First-principles data

## monoclinic calcium selenite [#11]
HSE06 results
calculated smallest valence-to-conduction band separation at the same k-point: 4.81 eV
bandgap calculated with spin–orbit coupling (SOC): 4.81 eV

## rhombohedral RbTl2ScBr6 [#148]
HSE06 results
calculated smallest valence-to-conduction band separation at the same k-point: 4.20 eV
bandgap calculated with spin–orbit coupling (SOC): 4.02 eV
calculated direct band gap with SOC: 4.02 eV

## tetragonal GaVMoO6 [#102]
HSE06 results
calculated smallest valence-to-conduction band separation at the same k-point: 1.83 eV

## monoclinic barium metavanadate [#14]
r²SCAN results
calculated smallest valence-to-conduction band separation at the same k-point: 2.55 eV